When VTi₂O₄ (C2/m, no. 12) is calculated with r2SCAN+U, the net magnetization is 0.0 μB per atom.

When YVO3 (Pnma) is calculated with r2SCAN+U+rVV10, the net magnetization is 0.4 μB per atom.

We ran r2SCAN+rVV10 on NbFeTe₂ (P2₁/c, no. 14) (remark: the magnetic order is undecided) and found that its net magnetization is 0.5 μB per atom.

We ran DFT-r2SCAN on Be₂MgSe₃ (Cmc2₁, no. 36) and found that its net magnetization is 0.0 μB per atom.

We ran DFT-r2SCAN on Al₁₀Fe₂Dy (Cmcm, no. 63) (remark: 4f moments left out; the magnetic order is undecided) and found that its net magnetization is 0.0 μB per atom.

We ran r2SCAN+rVV10 on ZnGeAsP (I2₁2₁2₁, no. 24) and found that its net magnetization is 0.0 μB per atom.

We ran DFT-r2SCAN on covellite copper(II) sulfide (P6₃/mmc, no. 194) and found that its net magnetization is 0.0 μB per atom.

When RuCoSrO₅ (P2₁/c, no. 14) is calculated with DFT-HSE06, the net magnetization is 0.0 μB per atom.